Simulation summary

Crystal  Space group  Theory  Result
Cu2 Hf1 In1  Fm-3m  DFT (r2SCAN)  Drude plasma frequency 5.6 eV; Fermi velocity vF (rms) 0.80 ×10⁶ m/s; total DOS at the Fermi level (both spins) 0.30 per eV per atom; dimensionless electron–phonon coupling (EPC) strength λ 0.30; transport e-ph coupling strength (λtr) 0.34; λtr-weighted median phonon energy 10 meV
Ag2Au3  I4/mmm  DFT (r2SCAN)  plasma frequency along the a axis 8.9 eV; Drude plasma energy ħω_p in the c direction 7.5 eV
Au4 Lu1  I4/m  DFT (r2SCAN)  plasma frequency along the a axis 5.3 eV; Drude plasma energy ħω_p in the c direction 5.2 eV
Mg1 N1 Ti3  Pm-3m  DFT (r2SCAN)  Drude plasma frequency 3.2 eV; Fermi velocity vF (rms) 0.32 ×10⁶ m/s; total DOS at the Fermi level (both spins) 0.58 per eV per atom; dimensionless electron–phonon coupling (EPC) strength λ 0.35; transport e-ph coupling strength (λtr) 0.38; λtr-weighted median phonon energy 24 meV
RhAuZn2  P4/mmm  DFT (r2SCAN)  plasma frequency along the a axis 4.4 eV; Drude plasma energy ħω_p in the c direction 5.6 eV
Ta1 W1  Imma  DFT (r2SCAN)  Drude plasma frequency 6.6 eV; Fermi velocity vF (rms) 0.66 ×10⁶ m/s; total DOS at the Fermi level (both spins) 0.65 per eV per atom; dimensionless electron–phonon coupling (EPC) strength λ 0.34; transport e-ph coupling strength (λtr) 0.32; λtr-weighted median phonon energy 18 meV
C14 CeOs2  P6_3/mmc  PBEsol + spin-orbit coupling  Drude plasma frequency 2.6 eV; Fermi velocity vF (rms) 0.20 ×10⁶ m/s; total DOS at the Fermi level (both spins) 1.17 per eV per atom; dimensionless electron–phonon coupling (EPC) strength λ 0.61; transport e-ph coupling strength (λtr) 0.60; λtr-weighted median phonon energy 9.9 meV
In3 Lu5 O1  I4/mcm  DFT (r2SCAN)  plasma frequency along the a axis 1.5 eV; Drude plasma energy ħω_p in the c direction 1.8 eV